Relaxed structures from a DFT study of interstitial Cu at the In core of the perfect 60° dislocation in InP (F-43m)

They can include metastable forms and reference structures, such as a clean host or a free molecule. Learned potentials proposed many of the starting structures, and made any amorphous part.

The defect in the dipole's cell (CuIn288P288, charge -1), relaxed in r2SCAN:
577
Lattice="19.6787 -20.5315 -0.9592 23.5939 20.5315 0.4259 0 0 16.707" pbc="T T T"
P 25.741 -0.459 -0.317
P 23.931 -3.844 -0.058
In 19.05 -2.975 -0.063
In 26.344 -2.974 -0.058
P 16.708 -3.882 0.042
P 21.709 -7.256 0.126
P 29.09 -7.179 0.136
In 24.115 -6.403 0.092
P 31.575 -3.545 0.07
P 21.515 -17.529 0.207
In 23.971 -16.653 0.202
P 24.135 -14.086 0.224
In 26.582 -13.25 0.229
P 26.642 -10.664 0.193
In 21.773 -9.815 0.2
In 29.077 -9.789 0.216
In 16.906 -6.42 0.21
In 31.515 -6.194 0.182
P 11.422 -0.629 0.239
In 16.789 -16.69 0.261
P 16.938 -14.133 0.334
In 19.333 -13.244 0.26
P 19.373 -10.687 0.262
In 14.623 -9.85 0.4
P 14.549 -7.321 0.411
In 34.208 -2.853 0.375
P 12.243 -10.714 0.542
In 12.063 -3.081 0.456
P 34.951 -0.367 0.544
In 37.426 0.424 0.55
In 9.826 -6.608 0.648
P 42.151 -0.466 0.567
P 7.409 -7.318 0.776
P 9.802 -4.121 0.804
P 37.989 2.945 0.759
In 5.355 -2.927 0.933
In 33.456 4.051 0.926
In 35.863 7.3 0.896
P 33.449 6.561 1.039
P 6.048 -0.444 1.139
In 1.323 0.469 1.099
In 31.013 10.7 1.132
In 8.577 0.39 1.163
P 9.214 2.904 1.194
P 31.088 3.236 1.188
In 28.641 7.396 1.247
P 28.609 9.913 1.241
In 11.795 3.613 1.28
P 11.772 6.26 1.257
P 26.306 6.429 1.334
In 14.186 7.217 1.324
P 14.205 9.832 1.256
P 21.482 9.812 1.35
In 16.642 10.677 1.324
In 23.878 10.694 1.324
P 16.724 13.258 1.314
P 23.948 13.25 1.349
In 26.338 14.162 1.312
In 26.433 3.88 1.412
P 19.111 6.387 1.392
In 21.514 7.25 1.389
In 19.169 14.097 1.361
P 19.402 16.656 1.416
P 26.542 16.709 1.395
In 21.856 17.548 1.429
P 14.919 -0.556 1.47
P 16.853 2.956 1.451
P 24.093 2.962 1.503
In 19.262 3.822 1.487
In 17.259 0.404 1.64
P 22.154 -0.461 1.739
P 29.307 -0.417 1.729
In 24.521 0.426 1.737
In 31.44 0.83 1.874
P 20.28 -3.849 2.045
In 22.664 -2.987 2.005
P 27.679 -3.795 2.069
In 15.5 -3.005 2.112
In 30.126 -2.883 2.104
P 25.372 -7.239 2.192
In 20.486 -6.4 2.208
In 27.796 -6.37 2.207
P 17.929 -17.57 2.34
In 20.346 -16.659 2.299
P 20.517 -14.1 2.343
In 22.934 -13.229 2.311
P 22.988 -10.663 2.29
P 30.276 -10.716 2.317
In 25.411 -9.812 2.273
P 18.107 -7.277 2.298
P 32.727 -7.151 2.294
In 15.799 -13.243 2.438
In 18.185 -9.825 2.355
In 35.2 -6.377 2.435
P 15.804 -10.703 2.476
In 13.361 -6.482 2.514
P 13.221 -3.962 2.522
P 35.394 -3.803 2.467
In 37.908 -2.985 2.546
In 11.048 -9.911 2.648
P 38.559 -0.477 2.636
P 11.013 -7.403 2.716
In 41.011 0.43 2.651
In 34.045 0.647 2.729
In 6.281 -6.434 2.884
In 8.772 -3.169 2.921
In 36.93 3.9 2.863
P 6.371 -3.9 3.004
P 34.542 3.14 3.006
P 37.009 6.434 2.968
In 32.252 7.369 3.138
P 2.463 -0.424 3.177
In 4.926 0.47 3.219
P 5.481 3 3.247
P 32.217 9.884 3.194
P 9.524 -0.729 3.285
In 7.99 3.804 3.277
In 29.917 4.052 3.288
P 8.103 6.388 3.282
P 29.858 6.568 3.304
In 10.568 7.196 3.332
In 27.435 10.739 3.349
In 13.002 10.758 3.328
In 13.555 0.259 3.433
P 13.135 2.842 3.392
P 15.448 6.372 3.429
In 25.111 7.282 3.43
P 17.86 9.807 3.417
P 25.062 9.833 3.409
In 20.278 10.667 3.437
P 20.362 13.23 3.446
P 27.475 13.276 3.389
In 22.776 14.114 3.443
P 27.642 3.014 3.498
In 15.55 3.785 3.506
P 22.732 6.396 3.482
In 17.871 7.233 3.469
P 23.01 16.67 3.509
In 25.427 17.598 3.492
P 20.51 2.967 3.597
In 22.891 3.84 3.579
P 18.537 -0.457 3.771
In 20.912 0.423 3.791
In 28.103 0.502 3.795
P 25.772 -0.461 3.854
P 23.936 -3.841 4.119
In 19.051 -2.974 4.114
In 26.351 -2.982 4.126
P 16.709 -3.882 4.219
P 21.711 -7.253 4.303
P 29.09 -7.182 4.314
In 24.118 -6.401 4.269
P 31.579 -3.563 4.26
P 21.519 -17.526 4.379
In 16.799 -16.686 4.44
In 23.974 -16.651 4.376
P 24.136 -14.084 4.399
In 26.582 -13.25 4.406
In 19.341 -13.241 4.439
P 19.377 -10.684 4.439
P 26.641 -10.664 4.369
In 21.776 -9.813 4.378
In 29.077 -9.793 4.393
In 16.905 -6.42 4.386
In 31.519 -6.213 4.363
P 11.42 -0.633 4.417
P 16.948 -14.13 4.515
In 14.62 -9.853 4.577
P 14.549 -7.323 4.588
In 12.062 -3.085 4.632
In 34.217 -2.89 4.553
P 12.241 -10.72 4.717
P 42.171 -0.468 4.718
In 37.491 0.426 4.748
In 9.824 -6.615 4.823
P 35.023 -0.417 4.786
P 37.996 2.953 4.941
P 7.408 -7.331 4.951
P 9.801 -4.127 4.98
In 5.352 -2.923 5.11
In 33.445 4.033 5.131
In 35.852 7.292 5.071
P 33.44 6.549 5.197
P 6.042 -0.441 5.317
In 8.572 0.391 5.341
In 1.337 0.472 5.263
In 31.012 10.683 5.299
P 9.212 2.904 5.371
P 31.085 3.182 5.353
P 11.77 6.259 5.434
In 28.659 7.345 5.417
P 14.204 9.829 5.432
P 28.615 9.874 5.418
In 11.793 3.612 5.457
P 26.309 6.418 5.514
In 14.185 7.215 5.5
P 21.48 9.814 5.527
In 16.642 10.671 5.497
In 23.877 10.695 5.502
P 16.726 13.25 5.482
P 23.946 13.252 5.527
In 19.169 14.095 5.533
In 26.335 14.166 5.485
P 14.917 -0.557 5.646
P 16.85 2.956 5.628
In 26.458 3.868 5.59
P 19.112 6.389 5.569
In 21.517 7.252 5.565
P 19.405 16.655 5.587
P 26.54 16.713 5.572
In 21.86 17.548 5.603
P 24.109 2.959 5.675
In 19.258 3.824 5.663
In 17.256 0.404 5.814
P 22.165 -0.46 5.909
P 29.335 -0.416 5.923
In 24.536 0.424 5.911
P 20.281 -3.848 6.221
In 22.665 -2.986 6.183
In 31.464 0.822 6.235
P 27.682 -3.797 6.252
In 15.499 -3.006 6.288
In 30.13 -2.889 6.295
P 25.373 -7.239 6.37
In 20.486 -6.398 6.385
In 27.798 -6.372 6.387
P 17.946 -17.564 6.515
In 20.359 -16.655 6.475
P 20.522 -14.096 6.522
In 22.939 -13.227 6.49
P 22.99 -10.662 6.468
P 30.274 -10.72 6.495
In 18.186 -9.824 6.532
In 25.412 -9.812 6.451
P 18.107 -7.276 6.474
P 32.726 -7.162 6.476
In 15.801 -13.242 6.614
In 35.203 -6.402 6.607
P 35.406 -3.834 6.637
P 15.804 -10.702 6.653
In 13.359 -6.484 6.689
P 13.22 -3.963 6.699
In 37.916 -2.994 6.723
In 11.046 -9.915 6.821
P 38.647 -0.502 6.795
In 41.072 0.432 6.814
P 11.012 -7.407 6.892
In 34.105 0.641 6.949
In 36.937 3.905 7.049
In 6.28 -6.433 7.053
In 8.773 -3.169 7.095
P 37.01 6.436 7.143
P 6.371 -3.899 7.178
P 34.552 3.14 7.202
In 32.252 7.358 7.297
P 2.452 -0.419 7.358
In 4.918 0.47 7.399
P 5.478 3 7.425
P 32.216 9.874 7.367
P 9.524 -0.728 7.46
In 7.988 3.802 7.454
In 29.947 4.004 7.49
P 8.102 6.387 7.459
P 29.869 6.529 7.492
In 10.566 7.193 7.509
In 27.434 10.741 7.504
In 13.001 10.75 7.507
In 13.556 0.26 7.609
P 13.134 2.843 7.568
P 15.447 6.373 7.606
In 17.87 7.235 7.645
In 25.115 7.275 7.605
P 17.857 9.811 7.595
P 25.063 9.829 7.583
In 20.275 10.67 7.614
P 20.358 13.235 7.624
P 27.475 13.277 7.559
In 22.772 14.119 7.62
P 27.652 2.994 7.677
In 15.55 3.785 7.683
In 22.894 3.838 7.746
P 22.733 6.395 7.657
P 23.007 16.675 7.688
In 25.425 17.602 7.669
P 20.511 2.967 7.768
P 18.534 -0.458 7.942
P 25.767 -0.466 8.031
In 20.908 0.422 7.958
In 28.108 0.475 7.998
P 23.933 -3.844 8.296
In 19.05 -2.975 8.289
In 26.349 -2.985 8.31
In 24.116 -6.403 8.448
P 16.708 -3.883 8.395
P 31.585 -3.568 8.44
P 26.641 -10.666 8.546
P 21.709 -7.254 8.48
P 29.089 -7.185 8.494
In 31.518 -6.214 8.543
P 21.518 -17.526 8.561
In 16.813 -16.683 8.617
In 23.973 -16.652 8.556
P 24.136 -14.085 8.578
In 26.582 -13.251 8.583
In 19.341 -13.24 8.618
P 19.376 -10.684 8.616
In 21.775 -9.814 8.555
In 29.077 -9.794 8.571
In 16.904 -6.421 8.562
P 11.42 -0.631 8.593
P 16.948 -14.127 8.693
In 34.229 -2.921 8.72
In 14.618 -9.855 8.753
P 14.548 -7.325 8.764
In 12.062 -3.083 8.808
P 12.239 -10.725 8.892
P 35.2 -0.507 8.881
P 42.158 -0.462 8.92
In 37.605 0.418 8.901
In 9.825 -6.611 8.996
P 7.408 -7.322 9.123
P 38.018 2.955 9.116
P 9.801 -4.123 9.155
In 35.851 7.286 9.246
In 5.352 -2.925 9.285
In 33.413 4.007 9.325
P 33.44 6.528 9.355
P 6.041 -0.441 9.493
In 8.571 0.39 9.517
In 1.328 0.472 9.453
P 9.212 2.904 9.548
In 31.013 10.695 9.461
P 31.087 3.089 9.56
In 11.793 3.612 9.634
P 11.77 6.259 9.611
In 28.644 7.383 9.558
P 14.203 9.83 9.613
P 28.612 9.902 9.584
P 19.11 6.389 9.743
P 26.314 6.409 9.692
In 14.185 7.216 9.678
In 21.513 7.251 9.738
P 21.48 9.814 9.702
In 16.641 10.674 9.679
In 23.876 10.697 9.672
P 16.721 13.254 9.67
P 23.945 13.254 9.701
In 19.165 14.096 9.714
In 26.335 14.165 9.657
P 26.539 16.712 9.747
P 14.919 -0.555 9.822
P 16.852 2.956 9.803
P 24.099 2.959 9.846
In 19.26 3.823 9.838
In 26.454 3.852 9.759
P 19.403 16.657 9.772
In 21.857 17.554 9.783
In 17.26 0.405 9.99
P 22.144 -0.467 10.078
P 29.325 -0.424 10.111
In 24.51 0.42 10.074
P 20.277 -3.852 10.398
P 27.676 -3.805 10.431
In 22.661 -2.991 10.359
P 25.369 -7.246 10.547
In 15.501 -3.004 10.465
In 30.122 -2.873 10.465
P 22.987 -10.666 10.645
In 25.409 -9.816 10.628
In 20.484 -6.402 10.562
In 27.792 -6.375 10.566
In 31.478 0.746 10.629
P 17.94 -17.569 10.7
In 20.354 -16.659 10.657
P 20.52 -14.1 10.7
In 22.936 -13.23 10.667
P 30.275 -10.717 10.674
In 18.183 -9.827 10.709
P 18.104 -7.279 10.651
P 32.724 -7.153 10.66
In 15.792 -13.246 10.793
P 15.801 -10.705 10.83
In 35.199 -6.387 10.798
P 35.395 -3.817 10.837
In 13.363 -6.478 10.865
P 13.221 -3.959 10.875
In 37.906 -2.986 10.9
In 34.159 0.544 10.949
In 11.053 -9.901 10.991
P 38.608 -0.49 11.029
In 41.042 0.429 11.023
P 11.014 -7.395 11.067
In 6.281 -6.433 11.23
In 36.931 3.89 11.223
In 8.773 -3.169 11.272
P 34.563 3.075 11.346
P 36.998 6.427 11.321
P 6.371 -3.899 11.354
In 32.275 7.406 11.421
P 2.454 -0.421 11.539
In 29.879 4.053 11.546
P 32.217 9.908 11.539
P 9.525 -0.728 11.636
In 4.92 0.47 11.577
P 5.479 3 11.603
In 7.988 3.803 11.632
P 8.103 6.388 11.636
P 13.136 2.843 11.745
P 29.852 6.599 11.673
In 10.567 7.195 11.687
In 27.428 10.746 11.68
In 13 10.758 11.686
P 27.474 13.28 11.734
In 13.557 0.261 11.786
P 27.636 2.962 11.845
P 15.448 6.372 11.784
P 22.726 6.393 11.829
In 17.871 7.235 11.823
In 25.102 7.281 11.767
P 17.858 9.81 11.774
P 25.06 9.832 11.756
In 20.277 10.669 11.79
P 20.359 13.234 11.801
In 22.773 14.119 11.797
In 25.424 17.599 11.846
P 20.509 2.965 11.946
In 15.552 3.785 11.86
In 22.891 3.835 11.922
P 23.006 16.675 11.865
P 18.536 -0.458 12.121
In 20.91 0.421 12.138
P 25.697 -0.483 12.201
In 28.047 0.411 12.154
P 23.923 -3.855 12.473
In 19.05 -2.976 12.466
In 26.335 -2.989 12.482
In 24.111 -6.411 12.624
P 16.708 -3.882 12.572
P 31.581 -3.539 12.616
P 21.518 -17.529 12.74
In 23.974 -16.653 12.734
P 26.642 -10.665 12.724
In 21.771 -9.819 12.732
In 29.077 -9.788 12.749
P 21.704 -7.261 12.656
P 29.091 -7.178 12.67
In 16.906 -6.42 12.74
In 31.516 -6.187 12.722
In 16.792 -16.693 12.797
P 24.136 -14.086 12.755
In 19.335 -13.245 12.793
In 26.583 -13.25 12.761
P 19.372 -10.689 12.793
P 11.421 -0.63 12.769
P 16.941 -14.135 12.868
In 14.623 -9.849 12.93
P 14.548 -7.32 12.941
In 34.227 -2.839 12.909
In 12.062 -3.082 12.985
P 12.236 -10.704 13.069
P 42.16 -0.468 13.106
In 37.453 0.406 13.113
In 9.825 -6.61 13.175
P 35.004 -0.383 13.156
P 7.408 -7.322 13.302
P 9.801 -4.123 13.332
P 37.996 2.936 13.295
In 35.869 7.315 13.426
In 5.353 -2.925 13.462
In 33.517 4.013 13.466
P 33.418 6.567 13.541
In 1.329 0.469 13.633
In 31.433 0.834 13.579
In 31.011 10.694 13.645
P 6.042 -0.442 13.67
In 8.573 0.39 13.693
P 9.213 2.904 13.725
P 31.044 3.424 13.714
Cu 31.083 5.801 13.697
In 11.795 3.613 13.811
P 11.771 6.26 13.788
In 28.582 7.413 13.768
P 14.205 9.831 13.789
P 28.605 9.922 13.768
P 16.724 13.256 13.85
In 26.336 14.165 13.835
In 26.449 3.858 13.907
P 19.112 6.388 13.921
P 26.279 6.41 13.861
In 14.186 7.217 13.855
In 21.515 7.251 13.915
P 21.481 9.813 13.879
In 16.642 10.676 13.856
In 23.877 10.696 13.85
P 23.946 13.253 13.878
In 19.167 14.098 13.892
P 19.399 16.658 13.949
P 26.541 16.712 13.924
P 14.92 -0.555 13.999
P 16.853 2.956 13.981
P 24.098 2.958 14.024
In 19.262 3.822 14.016
In 21.854 17.549 13.961
In 17.261 0.405 14.168
P 22.142 -0.466 14.267
P 29.302 -0.357 14.291
In 24.508 0.419 14.267
In 22.659 -2.992 14.535
P 20.276 -3.853 14.575
P 27.684 -3.785 14.6
In 15.501 -3.004 14.642
In 30.116 -2.804 14.626
P 25.374 -7.239 14.723
In 20.483 -6.404 14.739
In 27.796 -6.358 14.739
In 20.349 -16.66 14.832
In 22.935 -13.229 14.843
P 22.988 -10.664 14.821
P 30.276 -10.716 14.849
In 25.411 -9.811 14.804
P 18.104 -7.281 14.828
P 32.726 -7.15 14.829
P 17.934 -17.572 14.874
P 20.518 -14.101 14.875
In 18.181 -9.829 14.885
In 15.785 -13.251 14.964
P 15.798 -10.709 15.006
In 13.363 -6.477 15.044
In 35.199 -6.375 14.971
P 35.39 -3.805 15.008
P 13.221 -3.958 15.053
In 37.901 -2.988 15.081
In 11.054 -9.899 15.181
P 11.014 -7.394 15.247
P 38.582 -0.489 15.192
In 41.021 0.427 15.193
In 33.699 0.629 15.235
In 6.282 -6.433 15.41
In 8.774 -3.168 15.45
In 36.904 3.877 15.391
P 6.372 -3.899 15.531
P 34.526 3.077 15.548
P 36.99 6.418 15.495
P 2.456 -0.424 15.718
In 32.273 7.417 15.716
P 32.214 9.917 15.723
P 9.527 -0.728 15.813
In 4.921 0.468 15.755
P 5.48 2.999 15.78
In 7.989 3.803 15.808
P 8.103 6.388 15.813
P 29.847 6.581 15.829
P 13.137 2.844 15.922
In 29.859 4.034 15.872
In 10.568 7.196 15.863
P 25.061 9.832 15.934
In 13.001 10.761 15.86
In 27.427 10.753 15.873
P 27.474 13.285 15.915
In 13.559 0.261 15.963
P 27.593 3.006 16.032
In 15.552 3.785 16.037
P 15.449 6.372 15.96
P 22.725 6.394 16.011
In 17.872 7.235 16
In 25.1 7.28 15.958
P 17.859 9.81 15.95
In 20.278 10.668 15.968
P 20.361 13.233 15.978
In 22.775 14.116 15.975
P 23.008 16.671 16.042
In 25.426 17.597 16.024
P 20.512 2.966 16.125
In 22.894 3.838 16.1
P 18.535 -0.458 16.301
In 20.908 0.421 16.322
In 28.076 0.493 16.312
